{"compound": "V_O in a TiN(001)/a-HfO2/TiN(001) stack", "system": "site coordinated to 2 Hf and 1 Ti, 2.0 Å from the electrode's surface plane at interface 1, 8.6×10¹³ cm⁻²", "method": "HSE", "remark": "one site in one model", "number of electrons transferred from the defect to the electrode (Bader)": 0.61}
{"compound": "N in place of O in the a-HfO2 stack between W(110) electrodes, with an added 6.2 O/nm²", "system": "site coordinated to 1 Hf and 2 W, 1.3 Å from the electrode's surface plane at interface 1, 8.8×10¹³ cm⁻²", "method": "HSE", "remark": "one site in one model", "number of electrons transferred from the defect to the electrode (Bader)": -0.35, "Bader charge on N [e]": -1.57}
{"compound": "Ti on Zr's site in a stack of monoclinic ZrO2(010) between TiN(001) electrodes with 5.5 more O per nm²", "system": "3.1 Å from the electrode's outer plane at interface 1, in the monoclinic ZrO2, at a site bonded to 7 O, 9.2×10¹³ per cm²", "method": "LAK", "remark": "one site in one model", "number of electrons transferred from the defect to the electrode (Bader)": -0.10, "Bader charge on Ti [e]": 2.38}
{"compound": "O-site Cl in TiN(111)/o-phase Hf0.5Zr0.5O2/TiN(111)", "system": "site coordinated to 3 Ti and 1 Zr, 1.6 Å from the electrode's surface plane at interface 1, 6.3×10¹³ cm⁻²", "method": "LAK", "remark": "one site in one model; the defect moves or rebonds away from this site", "number of electrons transferred from the defect to the electrode (Bader)": 0.50, "Bader charge on Cl [e]": -0.94}
{"compound": "Cl on O's site in a stack of amorphous SiO2 between Ru(0001) electrodes with 1.1 more O per nm²", "system": "2.1 Å from the electrode's outer plane at interface 1, at a site bonded to 1 Ru + 1 Si, 10.5×10¹³ per cm²", "method": "HSE", "remark": "one site in one model; the defect moves or rebonds away from this site; run without spin", "number of electrons transferred from the defect to the electrode (Bader)": 0.18, "Bader charge on Cl [e]": -0.46}